Calculated properties

crystal	symmetry	functional	theoretical smallest direct gap [eV]
NaLiCdTiO₄	No. 82	M08-SO	7.756